Compound & Space group & experiment & Functional & Elastic stiffness constant C$_{44}$ [GPa] & Poisson's ratio from the Hill-averaged bulk and shear moduli & Longitudinal wave velocity of the polycrystalline aggregate [km/s] & Aggregate shear-wave velocity V$_{S}$ [km/s] & θ$_{D}$^el [K] \\
\hline
In$_{2}$Au & #225 & Debye temperature = 187 K & PBE & 20.04 & 0.350 & 2.883 & 1.386 & 159.2 \\